* ordered Sr0.25Ca0.75O (Pm-3m): EOM-CCSD mean photon energy of the F-centre absorption band by equation-of-motion CCSD 4.30 eV, F-centre transition energy (lowest band component, EOM-CCSD) 4.30 eV, splitting of the F-center band components at the EOM-CCSD level 0.00 eV